Computed values

HISS gives a substitutional iridium impurity at the gallium site (Ir_Ga) in zinc-blende GaP (space group No. 216) (overall spin moment 0 μB when the defect charge is 0, 1 μB when it is -1, metastable arrangement when it is -1) (remark: the spin is unsure; such values missed their lab check) an emission width at 0 K (electron capture at charge 0) of 0.15 eV and an emission width at 0 K (hole capture at charge -1) of 0.16 eV.

HISS predicts that a vacancy of Ge next to a vacancy of Ge in zinc-blende SiGe (space group F-43m) (an ordered alloy, net spin 1 μB at charge -1 and 0 μB at charge -2) (remark: the same atoms are lower as another defect; such values missed their lab check) has an emission width at 0 K (hole capture at charge -2) of 0.06 eV.

DFT-HSE06 gives Fe on Ga's site next to interstitial N in wurtzite GaN (space group P63mc) (net spin 3 μB at charge +1 and 4 μB at charge 0, in a metastable form at charge +1) (remark: may be a broken-symmetry spin state; such values missed their lab check) an emission width at 0 K (electron capture at charge +1) of 0.44 eV and an emission width at 0 K (hole capture at charge 0) of 0.44 eV.

HISS gives a pair made of a nitrogen vacancy and a substitutional aluminum impurity at the silicon site (V_N–Al_Si) in beta-Si₃N₄ (space group No. 176) (nitrogen site having 3 silicon neighbours, mean distance 1.73 Å, excess of spin-up over spin-down worth 0 μB at charge 0 and 1 μB at charge -1) (remark: such values missed their lab check) an emission width at 0 K (electron capture at charge 0) of 0.58 eV and an emission width at 0 K (hole capture at charge -1) of 0.56 eV.

HISS predicts that a substitutional antimony impurity at the silicon site (Sb_Si) in orthorhombic Si₂N₂O (space group No. 36) (overall spin moment 1 μB when the defect charge is -2, 0 μB when it is -3, metastable arrangement when it is -3) (remark: one charge is never the lowest (negative U); the same atoms are lower as another defect; such values missed their lab check) has an emission width at 0 K (hole capture at charge -3) of 0.58 eV.

DD-r²SCAN gives a pair made of a substitutional tin impurity at the silicon site and a substitutional sulfur impurity at the oxygen site (Sn_Si–S_O) in α-quartz SiO₂ (space group No. 154) (overall spin moment 1 μB when the defect charge is +3, 0 μB when it is +2, metastable arrangement when it is +2) (remark: it has rearranged away from the named sites; one charge is never the lowest (negative U); an unsure charge correction; such values missed their lab check) an emission width at 0 K (electron capture at charge +3) of 0.60 eV and an emission width at 0 K (hole capture at charge +2) of 0.61 eV.

DFT-r2SCAN gives Sn on Hf's site next to Ta on Hf's site in monoclinic HfO2 (space group P21/c) (net spin 1 μB at charge -2 and 2 μB at charge -3) (remark: the pair isn't bound at some charges; one charge would lose its carrier to a band; the host also self-traps holes; such values missed their lab check) an emission width at 0 K (hole capture at charge -3) of 0.48 eV.

DD-r²SCAN predicts that a pair made of an oxygen vacancy and a substitutional silicon impurity at the hafnium site (V_O–Si_Hf) in ordered Hf₀.₅Zr₀.₅O₂ (space group No. 7) (2Hf+2Zr-coordinated O site (mean 2.19 Å), net spin polarization 1 μB in the +1 charge state and 0 μB in the 0 charge state, 0 state taken in its metastable configuration) (remark: one charge is never the lowest (negative U); such values missed their lab check) has an emission width at 0 K (electron capture at charge +1) of 0.47 eV.

DD-r²SCAN gives Mo on Zn's site in wurtzite ZnO (space group P63mc) (net spin 1 μB at charge +3 and 2 μB at charge +2) (remark: such values missed their lab check) an emission width at 0 K (electron capture at charge +3) of 0.49 eV.

DFT-HSE06 gives a substitutional silver impurity at the indium site (Ag_In) in cubic In₂O₃ (indium site having 6 oxygen neighbours, mean distance 2.19 Å, excess of spin-up over spin-down worth 0 μB at charge 0 and 1 μB at charge -1) (remark: the host also self-traps holes; such values missed their lab check) an emission width at 0 K (hole capture at charge -1) of 0.46 eV.

HISS predicts that a nitrogen antisite on the boron site (N_B) in h-BN (spin-polarized, total moment 0 μB at charge state +2 and 1 μB at charge state +1) (remark: such values missed their lab check) has an emission width at 0 K (electron capture at charge +2) of 0.66 eV.

DFT-r2SCAN predicts that a selenium antisite on the zinc site (Se_Zn) in cubic ZnSe (spin-polarized, total moment 1 μB at charge state +1 and 0 μB at charge state 0) (remark: such values missed their lab check) has an emission width at 0 K (electron capture at charge +1) of 0.23 eV.